formula & space group & method & result \\
\hline
Fe14CoAl & #65 & r²SCAN & site-projected magnetic moment of Co 1.95 Bohr magnetons; site-projected magnetic moment of Al -0.14 Bohr magnetons \\
CuC2O4·3H2O & #54 & r2SCAN+U+rVV10 & site-projected magnetic moment of Cu 0.77 Bohr magnetons \\
ZrNbFe4 & #216 & r²SCAN & site-projected magnetic moment of Zr -0.51 Bohr magnetons; site-projected magnetic moment of Nb -0.82 Bohr magnetons; site-projected magnetic moment of Fe 2.50 Bohr magnetons \\
LiCe4S5 & #87 & r²SCAN & site-projected magnetic moment of Ce 1.04 Bohr magnetons \\